compound, space group, case, method, hole eff. mass (directional harmonic avg.) [m_0]
BiSb5Se2Te7, "Cm, No. 8", "2D sheet, 2 ML", r²SCAN+rVV10, 1.102